Calculations on Be2CdZnTe2Se2 (space group Cm) with PET-OMat-S (machine-learned potential) yield a B0 of 52 GPa.
With r2SCAN, we obtain for neutral Al on the Ga site in tetragonal AlAs2Ga2P (space group I-4m2, no. 119) (30-atom cell, from the pure elements) (remark: doubtful: it includes the strain energy of another functional's geometry) a defect formation energy of -0.4 eV.
Calculations on the (0001) surface of alpha-Ga2O3 (space group R-3c, no. 167) (4.5 Å film) with HSE06@PBE yield an ionisation energy of 7.5 eV.
Calculations on monoclinic CoRu (space group P2/m, no. 10) with MACE-MPA-0 (machine-learned potential) yield a formation energy from the elements of 0.2 eV/atom.
With PBE, we obtain for the (010) surface of orthorhombic GaN3Sc2 (space group Immm, no. 71) (6.7 Å film) a calculated minimum direct band gap of 1.102 eV.
Calculations on a neutral Te vacancy in 2H-MoTe2 (space group P63/mmc) (under -2% of biaxial strain in the (0001) plane, 24-atom cell) with HSE06@PBE yield a calculated largest energy gap near the Fermi level of 0.675 eV and a calculated HOMO-LUMO energy gap ΔEHL of 0.675 eV. Measurements on undoped MoTe2 (P63/mmc) find a band gap of 1.0 eV (single crystal, resistivity versus temperature).
Calculations on the (0001) surface of akimotoite (MgSiO3) (space group R-3) (13.7 Å film) with revTPSS yield a CBM depth below vacuum of 0.8 eV.
With PBE, we obtain for the (11-20) surface of trigonal ordered Cd0.5Zn0.5S (space group P3m1, no. 156) (7.9 Å film) an ionisation energy of 6.1 eV.